CoAlGe [#129] (+1% biaxial strain in the (110) plane) was studied in GGA-PBEsol, where its softest optical mode frequency at q = 0 (negative if unstable) equals 137.4 cm^-1.
InAl4BP6 [P3m1] was studied in SevenNet-0 (machine-learned potential), where its softest optical mode frequency at q = 0 (negative if unstable) equals 32.41 cm^-1.
Within r²SCAN, Pb2GeSSe2 [Imm2] (on the lattice of Pb2SnSSe2) is found to have a softest optical mode frequency at q = 0 (negative if unstable) of -116.0 cm^-1.
Within BLYP, LiBSe2 [#122] (at 3 GPa) is found to have a softest optical mode frequency at q = 0 (negative if unstable) of 94.60 cm^-1, a one-third of the trace of the high-frequency dielectric tensor of 6.030, a polarization-averaged long-wavelength refractive index of 2.456 and a birefringence (ne − no) of 0.036.
Within DFT-LDA, ordered InSe0.5S0.5 [#10] (remark: doubtful: it relaxed to a cell whose proportions differ from the given one's by over 8%) is found to have a softest optical mode frequency at q = 0 (negative if unstable) of 38.04 cm^-1, a one-third of the trace of the high-frequency dielectric tensor of 13.22 and a polarization-averaged long-wavelength refractive index of 3.636.
CaFe2Si2N [I4/mmm] was studied in HSE, where its softest optical mode frequency at q = 0 (negative if unstable) equals 134.4 cm^-1.
YRu [#194] was studied in MACE-MPA-0 (machine-learned potential), where its softest optical mode frequency at q = 0 (negative if unstable) equals 70.85 cm^-1.
Ni2ZrGe2 [#139] was studied in MACE-MPA-0 (machine-learned potential), where its softest optical mode frequency at q = 0 (negative if unstable) equals 86.71 cm^-1.